Computed values

Sc₂IrCu intermetallic [Fm-3m, cubic], neutral scandium-on-iridium antisite (Sc_Ir), 32-atom cell | HISS | density of states within about 0.4 eV of the Fermi level 0.417 states/eV per atom
CaLa₂Pt₂ intermetallic [P4/mbm, tetragonal], neutral platinum vacancy (V_Pt), 30-atom cell | r²SCAN+SOC | density of states within about 0.4 eV of the Fermi level 0.816 states/eV per atom
CoGa4Al [I4/mcm], neutral Co vacancy, 24-atom cell | r²SCAN+rVV10 | density of states within about 0.4 eV of the Fermi level 0.337 states/eV per atom
NbCo₄Cu intermetallic [F-43m, cubic], neutral cobalt-on-niobium antisite (Co_Nb), 24-atom cell | GGA-PBEsol | density of states within about 0.4 eV of the Fermi level 1.308 states/eV per atom | spin polarisation near the Fermi level -47.16 % | net spin moment of the cell 18.2 μB | largest spin moment on one atom 1.944 μB
HfZr₂Rh₂NiAl₃ [Cm, monoclinic] | r²SCAN | density of states within about 0.4 eV of the Fermi level 0.518 states/eV per atom
V3S4 [P63/m], F substituting for S (6-fold site), 1 in 16 | rev-vdW-DF2 | density of states within about 0.4 eV of the Fermi level 0.583 states/eV per atom
TaV3Ga2C2 [P3m1] | LAK | density of states within about 0.4 eV of the Fermi level 0.518 states/eV per atom
Ti₇VC₂N₆ [P1, triclinic], neutral titanium vacancy (Vac_Ti) (site 7 of 7), 32-atom cell | HSE | density of states within about 0.4 eV of the Fermi level 0.290 states/eV per atom
SrIrIn₆ intermetallic [Pmma, orthorhombic], neutral strontium vacancy (V_Sr), 32-atom cell | HISS | density of states within about 0.4 eV of the Fermi level 0.246 states/eV per atom
Co₉Se₈ (cobalt selenide) [I4/mmm, tetragonal], neutral native cobalt interstitial (Coᵢ), 34-atom cell | SCAN+rVV10 | density of states within about 0.4 eV of the Fermi level 0.516 states/eV per atom | spin polarisation near the Fermi level 24.21 % | net spin moment of the cell 10.77 μB | largest spin moment on one atom 1.601 μB
Ti₃S₂SeTe₃ [R3, rhombohedral] | SCAN | density of states within about 0.4 eV of the Fermi level 0.467 states/eV per atom
YSc₂RhAl₃Si₂ [Amm2, orthorhombic], neutral silicon vacancy (V_Si), 36-atom cell | WC | density of states within about 0.4 eV of the Fermi level 0.397 states/eV per atom
HfZn₃Ga₃ intermetallic [R-3m, rhombohedral] | r²SCAN+SOC | density of states within about 0.4 eV of the Fermi level 0.269 states/eV per atom
Pt2Te [P63/mmc], I substituting for Te, 1 in 8 | WC | density of states within about 0.4 eV of the Fermi level 0.486 states/eV per atom
A15 Nb₃Ir, antimony substitutional on iridium (Sb_Ir), 25% Sb | GGA-PBEsol | density of states within about 0.4 eV of the Fermi level 0.940 states/eV per atom
BaPdGa₆ intermetallic [P4/mmm, tetragonal], neutral palladium-on-gallium antisite (Pd_Ga) (next to 3 Ga and 2 Pd), 32-atom cell | SOGGA11 | density of states within about 0.4 eV of the Fermi level 0.366 states/eV per atom